Calculated properties

| Crystal | Space group | Functional | Result |
|---|---|---|---|
| Rb2SrPa2O7 | I4/mmm | r²SCAN | quadrupole coupling size (Sr) 1.37 MHz; highest NQR line (Sr) 0.228 MHz; field gradient Vzz (Pa) -3.34 ×10²¹ V/m²; field gradient's asymmetry (Pa) 0.00 |
| Bi2MgSe4 | R-3m | r2SCAN+rVV10 | quadrupole coupling size (Bi) 13.2 MHz; highest NQR line (Bi) 2.19 MHz |
| LaAu2Al2 | I4/mmm | r²SCAN | quadrupole coupling size (Al) 3.54 MHz; highest NQR line (Al) 1.06 MHz |
| RbCuCdS2 | Cmme | r2SCAN+rVV10 | quadrupole coupling size (Cu) 60.0 MHz; highest NQR line (Cu) 30.5 MHz; field gradient Vzz (Cd) 3.40 ×10²¹ V/m²; field gradient's asymmetry (Cd) 0.20; field gradient Vzz (S) 2.28 ×10²¹ V/m²; field gradient's asymmetry (S) 0.31 |
| BaCrP2O7 | P-1 | r2SCAN+U | quadrupole coupling size (Cr) 5.92 MHz; highest NQR line (Cr) 3.07 MHz |
| CsKCd2BiSb | P3m1 | r2SCAN+rVV10 | quadrupole coupling size (K) 0.146 MHz; highest NQR line (K) 0.073 MHz; field gradient Vzz (Bi) -41.3 ×10²¹ V/m²; field gradient's asymmetry (Bi) 0.00; quadrupole coupling size (Bi) 421 MHz; highest NQR line (Bi) 70.2 MHz |
| LaMgIr2Ga2 | P-3m1 | r²SCAN | quadrupole coupling size (Mg) 2.47 MHz; highest NQR line (Mg) 0.741 MHz; field gradient Vzz (Ga) 9.05 ×10²¹ V/m²; field gradient's asymmetry (Ga) 0.00; quadrupole coupling size (Ga) 37.4 MHz; highest NQR line (Ga) 18.7 MHz |
| NiCrO4·H2O | C2/c | r2SCAN+U | quadrupole coupling size (Cr) 6.38 MHz; highest NQR line (Cr) 3.33 MHz; field gradient Vzz (H) 3.10 ×10²¹ V/m²; field gradient's asymmetry (H) 0.08; quadrupole coupling size (H) 0.214 MHz; highest NQR line (H) 0.165 MHz |